C12H9BNF5 (space group P1) was studied in r²SCAN+rVV10, where its E_form equals -0.34 eV per atom.
Within r²SCAN+rVV10, the (20-23) Cd2 Hg1 surface (space group P63/mmc) is found to have a surface energy σ of 0.64 J m⁻².
Ca1 Hg1 O6 Ti2 (space group P42/nmc) was studied in DFT-r2SCAN, where its rigidity modulus equals 100 GPa and its Young's modulus equals 256 GPa.
Within r²SCANh, of the electrons alone, at long wavelengths, Cs2 Ga1 Lu1 O4 (space group P1) is found to have a n of 1.728 and a n_max − n_min of 0.008.
Within r²SCAN+U, Ag4 O5 W1 (space group I-4) is found to have a volume of 16.9 A^3/atom.
Ag1 Al2 In1 Li2 Pd2 Ti3 (space group Imm2) was studied in B3LYP, where its magnetic moment equals 0.00 μ_B/atom.
chromium(II) fluoride (space group P42/mnm) (temperature: 300) was studied in Boltzmann equation in PET-OMat, on a structure that the potential relaxed and DFT didn't (remark: without scattering by spins), where its MLIP-BTE ⟨κ_lat⟩ at 300 K equals 7.09 W/(m K), its lattice thermal conductivity along the most conductive direction at 300 K from the Boltzmann transport equation with a machine-learned potential equals 16.07 W/(m K), its smallest principal value of the MLIP-based BTE lattice thermal conductivity tensor at 300 K equals 2.61 W/(m K), its MLIP-based Boltzmann-transport lattice thermal conductivity anisotropy (highest/lowest direction) at 300 K equals 6.16, its directionally averaged lattice thermal conductivity κL of the isotopically pure crystal at 300 K from the phonon BTE with an ML potential equals 7.11 W/(m K) and its lattice contribution to the a-axis thermal conductivity at 300 K (MLFF + BTE) equals 2.61 W/(m K).
B3 Ba4 C9 Mg2 N9 O15 (space group P1) was studied in DFT-HSE06, where its εs equals 8.4.
Hf7 S1 Te2 (space group R-3m) was studied in DFT-r2SCAN, where its E_form equals -0.58 eV per atom.
Within r²SCAN+rVV10, Ag1 Cd2 In1 S4 (space group Cm) is found to have an E_form of -0.65 eV per atom.
Ag2 Au1 Ge2 P6 Si3 (space group Cm) was studied in DFT-r2SCAN, where its E_form equals -0.16 eV per atom.
Al6 Fe8 Os1 Si9 (space group P-1) was studied in DFT-r2SCAN, where its E_form equals -0.29 eV per atom.